[DFT-r2SCAN] orthorhombic Ni2Th7N5 (Cmmm): enthalpy of formation = -1.3 eV atom⁻¹
[DFT-r2SCAN] orthorhombic Nb2MnCoSi2 (Pmc21): net magnetization = 0.0 μ_B/atom
[r2SCAN+D4] monoclinic C14H8N2Se (P21): mass per unit volume = 1.76 g/cm3, energy above the lowest-energy combination of other phases = 264 meV atom⁻¹
[the RPA on the spins' coupling (on r2SCAN+U's orbitals)] rhombohedral La2FeAlO6 (R-3): RPA energy gain of ferromagnetic over antiparallel alignment = -9 meV per magnetic atom
[r2SCAN+rVV10] FeScGeSe5 (P-1): mass per unit volume = 4.78 g/cm3, energy above the lowest-energy combination of other phases = 100 meV atom⁻¹, crystal binding energy relative to isolated atoms = 4.09 eV atom⁻¹
[DFT-r2SCAN] tetragonal Mn2Co4GeP (P4/mmm): net magnetization = 1.4 μ_B/atom
[r2SCAN+rVV10] ScIn3S6 (R32): mass per unit volume = 4.43 g/cm3, energy above the lowest-energy combination of other phases = 18 meV atom⁻¹, crystal binding energy relative to isolated atoms = 4.18 eV atom⁻¹
[r2SCAN, by a search for non-collinear orders] trigonal FeGaN2 (P3m1): M_tot (noncollinear) = 0.00 μB per formula unit
[r2SCAN+rVV10] monoclinic AlZr2Se6 (P21/m): enthalpy of formation = -1.3 eV atom⁻¹
[r2SCAN+rVV10] Mg2CoSe3 (P-3m1): mass per unit volume = 5.10 g/cm3, energy above the lowest-energy combination of other phases = 34 meV atom⁻¹, crystal binding energy relative to isolated atoms = 3.84 eV atom⁻¹, density of states at the Fermi level = 0.15 per eV per atom
[DFT-r2SCAN] V3B4 (Immm), (015) surface: specific surface energy = 3.3 J/m2
[DFT-r2SCAN] BaIn2ZrSe6 (P21/c): enthalpy of formation = -1.3 eV atom⁻¹